Cs2TeI4 (I4/mmm), Bi substituting for Te, 1 in 4 / LDA / net magnetic moment of the simulation cell (spin only) 0.999 Bohr magnetons / maximum local spin moment 0.379 Bohr magnetons
L12 FePd3 (Pm-3m, #221), antimony at the iron position (Sb_Fe), 11.1% Sb-doped / mBEEF / electronic density of states near the Fermi level (within about 0.4 eV) 0.746 states/eV per atom / spin polarization around the Fermi energy -48.06 % / net magnetic moment of the simulation cell (spin only) 35.97 Bohr magnetons / maximum local spin moment 3.538 Bohr magnetons
Ti8Ge4AlSnPb2 (C2/m, #12) / r2SCAN / mean interatomic distance between tin and its 6 nearest neighbouring atoms 2.901 Å / mean interatomic distance between aluminum and its 6 nearest neighbouring atoms 2.877 Å
Zr3Pd12In (P4/mmm, #123), neutral zirconium vacancy defect (Vac_Zr) (site 1 of 2), 32-atom supercell, elemental reference states / PBEsol / defect formation energy 4.97 eV